{"compound": "reaction Rh(acac)(cod)* → Rh(cod)* + acac* on Rh(211) precovered with 7.3 CO per nm²", "system": "1.78 nm² cell, acac: acetylacetonate, cod: 1,5-cyclooctadiene", "method": "RPBE//rev-vdW-DF2", "remark": "no saddle, and the path may rise further", "energy of the highest point on the proposed path relative to the gas-phase reactant [eV]": 2.63}